Computed values

Calculations on the reaction RuCp2 → Ru(C5H5)* + C5H5* (opening one of the surface's Si-O bonds; RuCp2 = bis(cyclopentadienyl)ruthenium) on α-cristobalite SiO2(101) with 4.9 Cl per nm² (1.63 nm² cell, gas at 10 Pa) with transition-state theory on HSE06-D3(BJ)//r2SCAN+rVV10 (remark: r2SCAN+rVV10 missed its lab check on sticking probabilities; other bonds change too; the product can fall back, so it assumes a further step that takes 1 s; with estimated vibrations) yield a log10 of the net rate per site in s⁻¹ at 150 °C, for this reaction in the absence of competing ones of -75.5, a log10 of the net rate per site in s⁻¹ at 250 °C, for this reaction in the absence of competing ones of -63.4, a log10 of the net rate per site in s⁻¹ at 350 °C, for this reaction in the absence of competing ones of -55.2 and a log10 of the net rate per site in s⁻¹ at 450 °C, for this reaction in the absence of competing ones of -49.3.
Calculations on dimethylbis(methylcyclopentadienyl)hafnium adsorbed on a full inhibitor layer of butanethiol (bound by BuSH → C4H9S* + ½ H2; 6.1 per nm²), less one molecule per cell, on clean (110) facet of W (1.48 nm² supercell) with transition-state theory on rev-vdW-DF2//r2SCAN+rVV10 (remark: not checked against measurements; the reference layer relaxed to a lower form; with estimated vibrations) yield a log10 of the rate constant for non-dissociative desorption in s⁻¹ at 150 °C of 12.8.
With transition-state theory on r2SCAN+rVV10, we obtain for HfCl4 adsorbed on a full inhibitor layer of aniline (bound by aniline → C6H6N* + ½ H2; 4.0 per nm²) on Ru(0001) + (2×2)-O_hcp at θ = 1/4 (1.76 nm² supercell) (remark: not checked against measurements; with estimated vibrations) a log10 of the rate constant for non-dissociative desorption in s⁻¹ at 150 °C of 12.6.
Calculations on tetrakis(dimethylamido)hafnium adsorbed on a full inhibitor layer of CF3C2H4SH (bound by CF3C2H4SH + OH* → C3H4SF3* + H2O; 3.3 per nm²), less one molecule per cell, on a-HfO2 slab with 6.7 surface OH per nm² (1.19 nm² supercell) with ωB97M-V//r2SCAN+rVV10 (remark: not checked against measurements; one patch of a glass that a learned potential made) yield a molecular E_ads, negative for exothermic adsorption of -1.07 eV.
With transition-state theory on rev-vdW-DF2//r2SCAN+rVV10, we obtain for the reaction Mo(NtBu)2(NMe2)* + H2 → MoH(NtBu)(NHtBu)(NMe2)* on β-Si3N4(0001) with 6.0 OH and 6.0 NH per nm², carrying the product of O-H* + Mo(NtBu)2(NMe2)2 → O-Mo(NtBu)2(NMe2)* + HNMe2 (1.50 nm² cell, gas at 10 Pa) (remark: not checked against measurements; a lower path may exist; the precursor's own reaction is doubtful; the product can fall back, so it assumes a further step that takes 1 s; the slab has a lower form; with estimated vibrations) a log10 of the net rate per site in s⁻¹ at 150 °C, for this reaction in the absence of competing ones of -14.8, a log10 of the net rate per site in s⁻¹ at 250 °C, for this reaction in the absence of competing ones of -13.1, a log10 of the net rate per site in s⁻¹ at 350 °C, for this reaction in the absence of competing ones of -12.9 and a log10 of the net rate per site in s⁻¹ at 450 °C, for this reaction in the absence of competing ones of -12.8.
Calculations on the reaction [C6H6N]* + RuCpEt(CO)2 → Et* + [C6H6N]Ru(C5H5)(CO)2 (RuCpEt(CO)2 = dicarbonyl(cyclopentadienyl)(ethyl)ruthenium) at a full inhibitor layer of aniline (bound by aniline → C6H6N* + ½ H2; 5.4 per nm²), less one molecule per cell, on clean (111) facet of Cu (1.48 nm² supercell, gas pressure 10 Pa) with transition-state theory on r2SCAN+rVV10 (remark: not checked against measurements; a lower path may exist; a surface atom is drawn up, over an unknown barrier; from a constrained structure, not a true saddle; the final products' energy is unknown; with estimated vibrations) yield a log10 of the net rate per site in s⁻¹ at 150 °C, for this reaction in the absence of competing ones of -48.5, a log10 of the net rate per site in s⁻¹ at 250 °C, for this reaction in the absence of competing ones of -39.6 and a log10 of the net rate per site in s⁻¹ at 350 °C, for this reaction in the absence of competing ones of -33.5.
Calculations on MoCl5 adsorbed on a full inhibitor layer of 1-octanethiol (bound by OctSH → C8H17S* + ½ H2; 5.6 per nm²) on TiN(100) (clean surface) (1.78 nm² supercell) with r2SCAN+rVV10 (remark: not checked against measurements) yield a molecular E_ads, negative for exothermic adsorption of -0.81 eV.
With r2SCAN+rVV10, we obtain for the reaction MoOCl4 → MoOCl4 (which only trades Cl with the surface, and is left with no bond to it) on Si(100) (2×1) reconstructed surface with every dimer atom capped by one Cl (1.18 nm² supercell) (remark: this method missed its lab check on barriers; the saddle covers only part of the step) an Ea from the adsorbed state of 1.02 eV and an apparent barrier (transition state vs. separated reactants) of 0.56 eV.
Calculations on the reaction [C2H5O]* + MoF6 → F* + [C2H5O]MoF5 at a full inhibitor layer of ethanol (bound by EtOH + OH* → C2H5O* + H2O; 5.4 per nm²), less one molecule per cell, on amorphous Al2O3 with 7.2 OH per nm² (1.11 nm² cell, gas at 10 Pa) with transition-state theory on rev-vdW-DF2//r2SCAN+rVV10 (remark: not checked against measurements; from a constrained structure, not a true saddle; one patch of a glass that a learned potential made; the slab has a lower form; with estimated vibrations) yield a log10 of the net rate per site in s⁻¹ at 250 °C, for this reaction in the absence of competing ones of 0.7, a log10 of the net rate per site in s⁻¹ at 400 °C, for this reaction in the absence of competing ones of 0.2 and a log10 of the net rate per site in s⁻¹ at 550 °C, for this reaction in the absence of competing ones of 0.0.
With ωB97M-V//r2SCAN+rVV10, we obtain for the reaction O-H* + HfCl4 → O-HfCl3* + HCl at a full inhibitor layer of trimethoxy(propyl)silane (bound by Si(nPr)(OMe)3 + H* → SiC5H13O2* + CH4O; 2.0 per nm²), less one molecule per cell, on a-WO3 with 4.1 OH/nm² (W native oxide model) (1.46 nm² supercell) (remark: not checked against measurements; one patch of a glass that a learned potential made; other bonds change too) a final-state energy with products adsorbed, relative to reactants at infinite separation of -0.76 eV and a reaction energy to the fully separated products, referenced to the separated reactants of -0.49 eV.
With transition-state theory on r2SCAN+rVV10, we obtain for the reaction Ge-H* + SiH3Cl → Ge-SiH3* + HCl on dimerized (100) face of Si0.5Ge0.5 (2×1 reconstruction, every dimer atom singly H-terminated) (1.22 nm² supercell, gas pressure 10 Pa) (remark: this method missed its lab check on sticking probabilities; one random arrangement of the alloy; with estimated vibrations) a log₁₀ of the Arrhenius prefactor for the surface reaction starting from the adsorbed state, in s⁻¹, at 250 °C of 12.8 and a log10 of the rate constant from the adsorbed state in s⁻¹ at 250 °C of -3.3.
Calculations on the reaction [C6H6N]* + MoCl5 → Cl* + [C6H6N]MoCl4 at a full inhibitor layer of aniline (bound by aniline + OH* → C6H6N* + H2O; 3.8 per nm²) on non-crystalline RuO2 skin on Ru(0001) carrying 3.8 OH groups per nm² (native oxide of ruthenium, modelled) (1.57 nm² supercell) with rev-vdW-DF2//r2SCAN+rVV10 (remark: not checked against measurements; a structure isn't fully relaxed; from a constrained structure, not a true saddle; its electronic state is in doubt; one patch of a glass that a learned potential made; the adsorbed precursor is ionized, so this holds only at about one per cell) yield an Ea from the adsorbed state of 1.20 eV.